Calculated properties

A Ga atom (bonded to 4 O; 2.67 Å from the defect) at an O vacancy holding one H (charge +1; as H on metal; the missing O was bonded to 1 In and 2 Ga; nearest metals In at 2.0 Å, Ga at 2.7 Å, Ga at 2.9 Å, Zn at 3.2 Å and Zn at 3.3 Å) in amorphous InGaZnO4 of low density (4.75 g/cm³) was studied in r2SCAN (remark: such values missed their lab check; a learned potential made the glass; includes a lasting rearrangement of the glass), where its ⁷¹Ga quadrupole coupling C_Q (eQV_zz/h) equals 27.3 MHz and its quadrupolar asymmetry parameter η$_{Q}$ equals 0.41.